Computed values

Mg3Sb2 in P-3m1, No. 164, -1.5% [11-20] uniaxial strain, lateral dimensions fixed by DFT (PBEsol) -> calculated energy band gap 0.18 eV [measured: unstrained Mg3Sb2 (P-3m1): band gap = 0.82 eV (0 K)]
ZnO in F-43m by HSE06 hybrid DFT -> calculated energy band gap 2.39 eV [measured: band gap = 3.27 eV (zinc blende)]
NaNCO in R3m, No. 160 by optB88-vdW -> calculated energy band gap 4.44 eV
ScIn2N3 in P-3m1, No. 164, in the In2AlN3 lattice by DFT (PBEsol) -> calculated energy band gap 1.56 eV
zinc-blende ZnTe, biaxially strained by +1.6% in the (001) plane by GW (G0W0@PBE) -> calculated energy band gap 2.11 eV [measured: unstrained ZnTe (sphalerite, F-43m): band gap = 2.2 eV]
Ag in Fm-3m by WC -> calculated energy band gap 0.00 eV [measured: band gap = 0 eV (a metal, no gap)]
zinc-blende ZnSe in F-43m, at 1 GPa by GW (G0W0@PBE) -> calculated energy band gap 2.46 eV [measured: ZnSe (F-43m) at ambient pressure: band gap = 2.69 eV (bulk, UV-Vis absorption)]
cubic Rb2Se by GW (G0W0@PBE) -> calculated energy band gap 3.30 eV
wurtzite CdSe, 1.5 GPa by PBE0 -> calculated energy band gap 2.13 eV [measured: CdSe (wurtzite, P63mc) at ambient pressure: band gap = 1.73 eV]
zinc-blende CdTe, under biaxial strain of +1.5% in the (001) plane, other dimensions fixed by PBE+D3(BJ) -> calculated energy band gap 0.70 eV [measured: unstrained CdTe (F-43m): band gap = 1.44 eV (298 K)]
AlGaN2 in P4/mmm, No. 123, uniaxial strain ε = -1% along [001] by DFT (PBEsol) -> calculated energy band gap 1.08 eV
NbHf2CN2 in P3m1, No. 156, in the Hf2ZrCN2 lattice by DFT (PBEsol) -> calculated energy band gap 0.00 eV